{"formula": "Rb2TlP7", "sg": "Cc", "case": "(111) surface", "xc": "r2SCAN+rVV10", "remark": "perhaps lowered by a distortion", "surface energy [J/m2]": 0.29}
{"formula": "Ge1 Sn1 Te5 Zn3", "sg": "R3m", "xc": "r2SCAN with independent particles and HSE06's gap", "spread of the onset of absorption between polarisations [eV]": 0.07, "electronic permittivity by independent particles": 13.76, "limiting solar efficiency of a film 30 nm thick [%]": 15.5, "absorption coefficient at 589 nm [per μm]": 24.38}
{"formula": "Ge3 S2 Te4(1 1 0) surface", "sg": "Fdd2", "xc": "r2SCAN meta-GGA", "surface energy [J/m2]": 0.21}
{"formula": "SrHgHfZrO6", "sg": "Pc", "xc": "r2SCAN meta-GGA", "shear modulus [GPa]": 76, "Young's modulus [GPa]": 194}